formula & space group & system & theory & remark & result & observed \\
\hline
tetragonal K2SnBr6 & P4/mnc & +1% uniaxial strain along [100] & PBE & - & length of lattice vector c 11.16 Å; mass density 3.498 g/cc; average nearest-neighbor distance 2.842 Å; minimum first-shell distance around K 3.501 Å; longest K bond length in the first coordination shell 3.815 Å; avg. transverse strain εT -0.267 % & unstrained K2SnBr6 (phase not stated): density 3.783 g/cm³ \\
orthorhombic Ba3ZrTi2O9 (barium zirconium titanium oxide) & Pmm2 & - & PET-MAD-S 1.6 (machine-learned potential) & - & average volume per atom 13.7 Å³ per atom & - \\
HfSn3S8 & - & sheet & HSE06@PBE & - & ionization energy 7.22 eV & - \\
TiZr2Ge & R-3m & - & PBE & not the ground state & magnetic moment per atom 0.00 Bohr magnetons per atom & - \\